Computed values

| compound | case | theory | remark | ⁶⁷Zn C_Q [MHz] |
|---|---|---|---|---|
| InGaZnO4 in a low-density amorphous state at 5.53 g/cm³ | Zn atom (bonded to 4 O; 3.49 Å from the defect) at an O vacancy holding one H (charge +1; as H on metal; the missing O was bonded to 3 In and 1 Ga; nearest metals Ga at 1.9 Å, In at 2.3 Å, In at 2.4 Å, In at 2.5 Å and In at 3.0 Å) | LAK on r²SCAN geometries | such values missed their lab check; a learned potential made the glass | -25.0 |